{"compound": "AlB3C3", "space_group": "R-3c", "method": "r²SCAN", "ρ [g/cm^3]": 2.57, "E_hull (compound itself excluded from the hull) [meV atom⁻¹]": 106, "E_coh [eV/atom]": 6.46}
{"compound": "Cu2NS4", "space_group": "P2/m", "method": "r2SCAN+rVV10", "atomic volume [Å3/atom]": 17.6}